Calculated properties

formula  space group  system  theory  result
TlOsOCl4  -  N_O in a sheet, 1 out of 4  r2SCAN  DOS near E_F (about ±0.4 eV) 0.503 states/eV per atom
Cu2Pd8Fe  C2/m, No. 12  -  HSE06  DOS near E_F (about ±0.4 eV) 0.393 states/eV per atom; spin polarization around the Fermi energy -48.24 %; largest atomic spin magnetic moment 3.885 μB